crystal	space group	functional	remark	formation energy [eV per atom]
MgLiKS$_{2}$	I-4m2	PBEsol	-	-1.37
Pd$_{3}$Si$_{2}$	P-3m1	r²SCAN	-	-0.46
Ba3Lu2Se6	I4/mmm	PBEsol	-	-1.89
SrBa$_{2}$NP	P4/mmm	PET-MAD-S 1.6+D3(BJ) (machine-learned potential)	-	-0.94
TlAlCl2F4	C2/m	PBEsol	-	-2.14
Al$_{3}$Ga$_{5}$P$_{8}$	R3m	PET-OMAD-S (machine-learned potential)	-	-0.46
BiKSeTe	R3m	PET-MAD-S 1.6 (machine-learned potential)	-	-0.83
ZnPt$_{2}$Ir	P4/mmm	optB88-vdW	-	-0.23
Ga2Al3N5	Imm2	LDA	-	-1.28
GaInPAs	Pmm2	PET-OMAD-S (machine-learned potential)	-	-0.25
CsAuC2	P4/mmm	TM	-	0.26
MoW$_{3}$C$_{4}$	Pmm2	LAK	doubtful: it includes the strain energy of another functional's geometry	-0.15